Calculated properties

Compound; Case; Method; Remark; Tilt of the tails from the surface normal [degrees]
clean Rh(111); ordered monolayer of the amine C12H27N (R-NH2 → RNH2*, R = dodecyl), coverage 4.02 molecules nm⁻², 1 per surface cell; rev-vdW-DF2; "this kind of calculation missed its lab check; such tilts were far too large"; 47